DFT results

| Formula | Symmetry | Case | Functional | Atomic volume [A^3/atom] |
|---|---|---|---|---|
| CrTiBr5 | Immm | - | PBEsol | 28.8 |
| ordered Ga0.75Al0.25Se0.625S0.375 | P3m1 | P = 4 GPa | LDA | 20.7 |